| crystal | symmetry | functional | result |
|---|---|---|---|
| YLiS2O8 | Amm2 | LDA | volume per atom 11.2 Å^3/atom |
| Al4As3Sb | P3m1 | SevenNet-l3i5+D3(BJ) (machine-learned potential) | wavenumber of the lowest-lying optical phonon at the Brillouin zone centre (negative if imaginary) 47.24 cm^-1 |